Simulation summary

silylated SiO2 (α-cristobalite, (101) face) with 2.4 –OSi(CH₃)₃ and 2.4 residual OH per nm², surface O atom (bonded to H and Si, and to Zr of the adsorbate; 3.4 Å below the adsorbate-free surface's top heavy atom) beside intact adsorbed ZrCl4, coverage 0.61 per nm² by r2SCAN on r2SCAN+rVV10 geometries (remark: one of several forms of this termination) => Bader charge of O (ground state) -1.47 e, Bader charge of O (with the core hole, counting its charge) -0.92 e
monoclinic hafnium dioxide (space group P21/c, No. 14), N(i)-N(i), charge -2, on the O site with 3 Hf at 2.04 to 2.14 Å, atom: O with 4 Hf at 2.10 to 2.57 Å, 2 N at 2.31 to 2.65 Å and 3 O at 2.39 to 2.56 Å, part of the defect by DFT (r2SCAN) => Bader charge of O (ground state) -1.29 e
OH-terminated amorphous Al2O3 (7.2 OH nm⁻²), surface O atom (bonded to 2 H and Al; donating an H bond to Br; 0.1 Å below the adsorbate-free surface's top heavy atom) beside reacted HBr (split into Br (with no bond to the surface) and H (on O)), coverage 0.90 per nm² by r2SCAN on r2SCAN+rVV10 geometries (remark: one small patch, and a learned potential made the glass; the surface is metastable, as it has a lower form; other products may be lower) => Bader charge of O (ground state) -1.40 e, Bader charge of O (with the core hole, counting its charge) -0.89 e